Calculated properties

With r²SCAN+rVV10, we obtain for the Ca-Mn-Bi compound CaMn₂Bi₂ (space group #164) an energy liberated on incorporation of N₂ of 3.39 eV per molecule. Calculations on LiNdSb₂ (lithium neodymium antimonide) (space group #129) with r²SCAN+rVV10 yield an energy liberated on incorporation of N₂ of 0.57 eV per molecule. With DFT (r2SCAN), we obtain for LaPtSb (lanthanum platinum antimonide) (space group #186) an energy liberated on incorporation of N₂ of 0.63 eV per molecule and a first-step gravimetric N₂ capacity of 3.1 %. Calculations on ErPdSb (space group F-43m) with r²SCAN+rVV10 yield an energy liberated on incorporation of N₂ of 2.86 eV per molecule. With DFT-PBE, we obtain for CaMn₂Ge₂ (calcium manganese germanide) (space group #139) (species: N2) an energy liberated on incorporation of N₂ of 1.90 eV per molecule and a first-step gravimetric N₂ capacity of 1.6 %. With DFT (r2SCAN), we obtain for the Gd-Ga compound GdGa₂ (space group #191) an energy liberated on incorporation of N₂ of 2.93 eV per molecule and a first-step gravimetric N₂ capacity of 1.6 %. Calculations on the Gd-Au-Sn compound GdAuSn (space group #186) with DFT (r2SCAN) yield an energy liberated on incorporation of N₂ of 2.17 eV per molecule and a first-step gravimetric N₂ capacity of 3.0 %. Calculations on GdPtPb (space group P-62m) with DFT (r2SCAN) yield an energy liberated on incorporation of N₂ of 2.95 eV per molecule and a first-step gravimetric N₂ capacity of 1.6 %.